Calculated properties

formula	space group	theory	V/N [A^3/atom]
CsClF₂	R3̄m, No. 166	DFT (PBEsol)	29.4